K2SeO3 (P63) by DFT-PBE => magnetic moment per atom 0.00 μ_B/atom
ScCrF5 (P-1) by r²SCANh => maximum on-site magnetic moment 3.04 Bohr magnetons, μ_0M_s 0.00 T, energy by which FM order is favored over the best competing order 0.0 meV per magnetic atom
TiPdSi (P-62m) by DFT-r2SCAN => modulus of rigidity 84.7 GPa, Young's modulus of elasticity 219 GPa
CaMn2Ge2 (I4/mmm), double counting: fixed, kelvin: 600 by PBEsol+DMFT at 600 K with a fixed double counting, paramagnetic => charge gap of the paramagnetic DMFT solution 0.0 eV, largest dynamically screened local magnetic moment along a single axis in the paramagnetic phase (DMFT) 3.2 Bohr magnetons, maximum instantaneous local moment along a single axis (DMFT) 3.45 Bohr magnetons
TiIr2Si2 (P-3m1) by DFT-r2SCAN => magnetic moment per atom 0.00 μ_B/atom
CsSrCl3 (R-3c) by r²SCAN+rVV10 => mass density 3.12 g cm⁻³, energy relative to the most stable decomposition products 23 meV atom⁻¹, crystal binding energy relative to isolated atoms 4.02 eV atom⁻¹
Ta3MnFe2 (P4/mmm) by r²SCAN with spin-orbit coupling in second variation => r2SCAN m_orb at the site with the largest local moment 0.045 Bohr magnetons
AgCoS2 (R-3m) by DFT-PBEsol => ΔHf -0.38 eV atom⁻¹
C3N3Br3 (C2/c) by r²SCAN+rVV10 => V/N 18.5 Å³/atom
Cs2CuO2 (I4/mmm) by DFT-HSE06 => calculated minimum vertical gap between the valence and conduction bands 2.10 eV, mass density 4.46 g cm⁻³
Hf2Co3Ni3Si4 (P6/mmm) by DFT-r2SCAN => mass density 9.07 g cm⁻³, energy relative to the most stable decomposition products 83 meV atom⁻¹, crystal binding energy relative to isolated atoms 5.57 eV atom⁻¹, DOS at EF 0.67 per eV per atom
TiVO4 (I41md) by DFT-PBE => V/N 10.4 Å³/atom
K5Mn3F12 (P4/m) by r²SCAN+U => maximum on-site magnetic moment 4.21 Bohr magnetons, μ_0M_s 0.15 T, energy by which FM order is favored over the best competing order -26 meV per magnetic atom
LaMgPd (P-62m) by DFT-PBE => mass density 6.15 g cm⁻³, energy relative to the most stable decomposition products -17 meV atom⁻¹, crystal binding energy relative to isolated atoms 3.81 eV atom⁻¹, DOS at EF 0.78 per eV per atom
CsNbN2 (P41212) by DFT-PBE => mass density 4.83 g cm⁻³, energy relative to the most stable decomposition products -172 meV atom⁻¹, crystal binding energy relative to isolated atoms 5.38 eV atom⁻¹
beta-pyrochlore CsOs2O6 by DFT-r2SCAN => calculated electronic band gap 0.00 eV [expt.: band gap = 0 eV (β-pyrochlore, a metal, no gap)]
Cs2SrTl4Bi2 (I4/mmm) by DFT-PBE => magnetic moment per atom 0.00 μ_B/atom
TlLuSe2 (P-3m1) by r²SCAN+rVV10 => mass density 8.04 g cm⁻³, crystal binding energy relative to isolated atoms 4.60 eV atom⁻¹
Sc2NiGe (Amm2) by DFT-PBE => V/N 18.0 Å³/atom
LaPd2Sb2 (P4/nmm) by DFT-r2SCAN => ΔHf -0.95 eV atom⁻¹
V6O13 (C2/m) by DFT-r2SCAN => ΔHf -2.59 eV atom⁻¹ [expt.: formation enthalpy = -1062 kcal/mol, or -2.424 eV/atom (298 K)]
Ac3CmBi4 (I4/mmm) by DFT-r2SCAN => ΔHf -1.19 eV atom⁻¹
cubic CaSiO3 perovskite (Pm-3m) by DFT-PBE => mass density 4.11 g cm⁻³, energy relative to the most stable decomposition products 246 meV atom⁻¹, crystal binding energy relative to isolated atoms 5.94 eV atom⁻¹ [expt.: density = 4.258 g/cm³ (cubic perovskite, high-pressure phase, zero-pressure value from Birch-Murnaghan fit, diamond-anvil X-ray diffraction)]
Pd2CuGa (I4/mmm) by DFT-r2SCAN => magnetic moment per atom 0.00 μ_B/atom